DFT results

compound	system	theory	result
gaseous AuMe3(PMe3)	-	PBE0-D3(BJ)	magnitude of the dipole moment 5.49 D; E(HOMO) -6.14 eV; calculated energy difference between the LUMO and the HOMO 5.65 eV; zero-point vibrational energy (ZPVE) 587.7 kJ/mol; S°(298 K) 509 J/(mol K); ω of the strongest IR band (harmonic) 974 cm⁻¹
gaseous SnH3(vinyl)	-	PBE0-D3(BJ)	magnitude of the dipole moment 0.61 D; E(HOMO) -7.94 eV; calculated energy difference between the LUMO and the HOMO 7.53 eV; zero-point vibrational energy (ZPVE) 162.1 kJ/mol; S°(298 K) 313 J/(mol K); ω of the strongest IR band (harmonic) 1932 cm⁻¹
two-atom system of uncharged Li and I in free space	lowest electronic state located, positive if the negative end points away from I	scalar-relativistic r²SCAN	dipole moment at R = 1.4 Å -3.98 D; dipole moment at R = 1.5 Å -4.30 D; dipole moment at R = 1.6 Å -4.58 D; dipole moment at R = 1.8 Å -5.16 D; dipole moment at R = 2 Å -5.82 D
gaseous ZnH(OH)	-	PBE0-D3(BJ)	magnitude of the dipole moment 1.47 D; E(HOMO) -8.30 eV; calculated energy difference between the LUMO and the HOMO 7.69 eV; zero-point vibrational energy (ZPVE) 50.2 kJ/mol; S°(298 K) 251 J/(mol K); ω of the strongest IR band (harmonic) 683 cm⁻¹
gaseous GaI3, the monomer of Ga2I6	from the crystal with space group P21/c, 2 formula units per primitive cell	rev-vdW-DF2	net dipole moment 0.00 D; lowest harmonic frequency 57 cm⁻¹
two-atom system of uncharged Ni and Tl in free space	lowest electronic state located, positive if the negative end points away from Tl	scalar-relativistic r²SCAN	dipole moment at R = 1.4 Å 1.01 D; dipole moment at R = 1.5 Å 0.90 D; dipole moment at R = 1.6 Å 0.76 D; dipole moment at R = 1.8 Å 0.43 D; dipole moment at R = 2 Å 0.51 D; dipole moment at R = 2.2 Å 0.74 D
an isolated pair of neutral S and Rb atoms	lowest electronic state found, positive if the Rb end is positive	scalar-relativistic r²SCAN	dipole moment at R = 0.2 Å -1.88 D; dipole moment at R = 0.25 Å -1.36 D; dipole moment at R = 0.3 Å -2.16 D; dipole moment at R = 0.35 Å -0.63 D; dipole moment at R = 0.4 Å -0.41 D; dipole moment at R = 0.45 Å -0.57 D
gaseous V(NtBu)(OtBu)3	-	PBE0-D3(BJ)	magnitude of the dipole moment 2.54 D; E(HOMO) -7.13 eV; calculated energy difference between the LUMO and the HOMO 6.26 eV; zero-point vibrational energy (ZPVE) 1327.2 kJ/mol; S°(298 K) 738 J/(mol K); ω of the strongest IR band (harmonic) 1034 cm⁻¹
two-atom system of uncharged Ca and Sn in free space	lowest electronic state located, positive if the negative end points away from Sn	scalar-relativistic r²SCAN	dipole moment at R = 2 Å -3.69 D; dipole moment at R = 2.2 Å -5.24 D; dipole moment at R = 2.4 Å -2.91 D; dipole moment at R = 2.6 Å -3.45 D
gaseous SiH3(tBu)	-	PBE0-D3(BJ)	magnitude of the dipole moment 0.83 D; E(HOMO) -7.88 eV; calculated energy difference between the LUMO and the HOMO 7.65 eV; zero-point vibrational energy (ZPVE) 382.7 kJ/mol; S°(298 K) 341 J/(mol K); ω of the strongest IR band (harmonic) 2204 cm⁻¹
gaseous ZrCp(OEt)3	-	PBE0-D3(BJ)	magnitude of the dipole moment 1.20 D; E(HOMO) -6.95 eV; calculated energy difference between the LUMO and the HOMO 6.70 eV; zero-point vibrational energy (ZPVE) 772.3 kJ/mol; S°(298 K) 609 J/(mol K); ω of the strongest IR band (harmonic) 1192 cm⁻¹
gaseous SeMe(vinyl)	name: methyl(vinyl)selenium	ωB97M-V without VV10//ωB97X-D3(BJ)	magnitude of the dipole moment 1.01 D
two-atom system of uncharged B and Ca in free space	lowest electronic state located, positive if the negative end points away from Ca	scalar-relativistic r²SCAN	dipole moment at R = 0.8 Å 3.33 D; dipole moment at R = 0.9 Å 4.30 D; dipole moment at R = 1 Å 5.20 D; dipole moment at R = 1.1 Å 5.95 D; dipole moment at R = 1.2 Å 6.49 D; dipole moment at R = 1.3 Å 6.81 D
gaseous SiMe3(NHSiMe3)	name: hexamethyldisilazane (HMDS)	ωB97M-V without VV10//ωB97X-D3(BJ)	magnitude of the dipole moment 0.48 D
gaseous MoH3	name: molybdenum trihydride	ωB97M-V without VV10//ωB97X-D3(BJ)	magnitude of the dipole moment 2.70 D
gaseous SiH(CH3)2(N(CH3)2)	-	ωB97X-D3(BJ)	permanent electric dipole moment (μ) 0.85 D